Computed values

crystal  system  theory  remark  result
amorphous indium gallium zinc oxide with an atomic ratio of In:Ga:Zn = 10:1:1  O atom (bonded to 3 In and 1 Zn at 1.95 to 2.50 Å), defect-free, melt-quenched sample 6  LAK on r2SCAN geometries  such values missed their lab check; a learned potential made the glass  ¹⁷O quadrupolar coupling constant C_Q 3.91 MHz
amorphous indium gallium zinc oxide with an atomic ratio of In:Ga:Zn = 2:1:2  O atom (bonded to 1 In, 1 Ga and 1 Zn at 1.88 to 2.03 Å), defect-free, melt-quenched sample 6  r2SCAN with semicore states  such values missed their lab check; a learned potential made the glass  ¹⁷O quadrupolar coupling constant C_Q 6.26 MHz
In<sub>2</sub>O<sub>3</sub> (amorphous)  O atom (bonded to 4 In; 3.59 Å from the defect) at an O vacancy with one H 3.3 Å away (charge -1; as H on metal; the missing O was bonded to 3 In; the metals nearest to the vacant site are In at 1.4 Å, In at 1.9 Å, In at 2.3 Å, In at 3.1 Å and In at 3.8 Å)  r²SCAN  such values missed their lab check; a learned potential made the glass; metals trap two of the electrons, and in HSE06 such forms are almost never as stable as charge +1  ¹⁷O quadrupolar coupling constant C_Q 2.49 MHz; EFG asymmetry parameter η 0.09
indium zinc oxide (amorphous, 1 In per 3 Zn)  O atom (bonded to 2 In and 2 Zn; to 1 In and 2 Zn without the defect; 3.33 Å from the defect) at interstitial H (charge +1; as a hydroxyl; nearest metals Zn at 2.3 Å, Zn at 2.5 Å, In at 2.6 Å, In at 2.9 Å and Zn at 2.9 Å)  HSE06 on r2SCAN geometries  such values missed their lab check; a learned potential made the glass; includes a lasting rearrangement of the glass  ¹⁷O quadrupolar coupling constant C_Q 3.28 MHz